Simulation summary

Q: What does RPBE on r²SCAN geometries give for a palladium interstitial defect (Pd$_{\mathrm{i}}$) in TaN [P-62m, hexagonal] (remark: not checked against measurements; may not be converged with the cell's size; it pushes an atom of N off its site)?
A: The solution energy (against bulk Pd) is 7.35 eV.

Task: estimate the r²SCAN+rVV10 on rescaled rev-vdW-DF2 geometries result for the Si-terminated C49-TiSi$_2$(021) surface with one Si atom of its top plane replaced by Br (a < c < b setting, Br displaced off-site) (remark: the same calculation in rev-vdW-DF2 missed its lab check on pure metals; the real surface would probably be partly covered by its own adatoms).
Answer: substitution energy (Br taken from gaseous HBr minus ½ H2, Si returned to solid Si) -1.78 eV and segregation energy (from the like site 5.4 Å deep, negative if this site is favored) -4.86 eV